DFT results

We ran DFT-r2SCAN on Hg substituting for In (Hg_{In}) (next to 1 As and 3 Sb) in GaAlIn2Sb3As (space group P1, #1) (1/8 substitution) and found that its substitution energy is 1.09 eV.
We ran DFT-PBEsol on Pt substituting for Ti in CuTi2S4 (space group I41/amd) (1 in 8) and found that its substitution energy is 3.22 eV.